Calculated properties

Formula  Case  Theory  Remark  Net Si growth per cycle (400 °C) [atoms/nm²]  Net Ti growth per cycle (400 °C) [atoms/nm²]
thermal ALD of TiSi2 on Si/Ti-terminated C54-TiSi2(131) (axes a < b < c) from Ti(N(CH3)2)4, then Si2Cl6, then H2  doses: 10 Pa for 2 s then 100 Pa for 10 s then 100 Pa for 10 s, with 5 s purges  a mean-field microkinetic model on RPBE//rev-vdW-DF2 (worse than guessing on published processes)  this model missed its lab check; the model has no sink for the precursor's carbon, so any that stays limits growth; saturation is unsure, as dense layers rebuild the surface; no growth of TiSi2; that may be false, as this functional puts deposition too far uphill  0.00  0.00